Simulation summary

| formula | case | theory | remark | Bader charge of the attacked Te [e] | Bader charge of the leaving O [e] | Bader charge of the molecule's N [e] | Bader charge of the transferred H [e] |
|---|---|---|---|---|---|---|---|
| amorphous TeO2 | reaction Te-O + NH3 → Te-NH2 + H-O of one molecule with one Te-O bond, at one 1.84 Å bond picked for a low transition state, with the attacked Te bonded to 4 O, and the leaving O to 1 Te, in the product | r2SCAN+rVV10 | a learned potential made the glass; the attacked bond doesn't fully break | 2.33 | -1.20 | -1.36 | 0.60 |